Simulation summary

Formula & Symmetry & Case & Functional & Remark & Result \\
\hline
CaPd4Au8 & C2/m & neutral Ca-on-Pd antisite, 26-atom cell & r2SCAN+SOC & - & density of states within about 0.4 eV of the Fermi energy 0.360 states/eV per atom \\
Ba$_2$CaB$_2$S$_6$ & C2/m & - & DFT (r2SCAN) & doubtful & hole eff. mass (directional harmonic avg.) 0.730 m_0 \\
Sb$_2$SeTe$_2$ & P2$_1$/m & neutral selenium vacancy defect, 40-atom supercell, referenced to the pure elements & optB86b-vdW & doubtful: it includes the strain energy of another functional's geometry & defect formation enthalpy ΔH$_f$ 1.5 eV \\
Mg$_2$ZnO$_3$ & Cmc2$_1$ & (110) face, d$_{slab}$ = 9.8 Å & DFT (r2SCAN) & - & ionization potential (IP) 6.1 eV \\
Fr$_2$NbBr$_6$ & Fm$\bar{3}$m & - & r2SCAN+SOC & - & volume per atom 37 Å³ per atom \\
Cd4S3Se & C2/m & (010) surface, 5.8 Å film & DFT (LDA) & - & theoretical bandgap 0.0 eV \\
BiSb & R3m & - & HSEsol & doubtful: the gap is so narrow that the bands may be crossed or inverted & theoretical bandgap 0.0 eV \\
NiAu$_3$ & P4/mmm & (110) face, d$_{slab}$ = 6.1 Å & HSE03 & - & WF 5.2 eV \\